Compound, Symmetry, Case, Theory, Density of electronic states g(E) within roughly 0.4 eV on either side of the Fermi level [states/eV per atom]
Al12W, Im-3, "Ti_Al, doped with 2.08% titanium", r2SCAN-L, 0.363